vanadium aluminium carbide MAX phase (P63/mmc, no. 194), (10-10) surface plane, 10.1 Å thick film
functional: DFT (r2SCAN)
DOS within ~0.2 eV of E_F: 0.730 states/eV per atom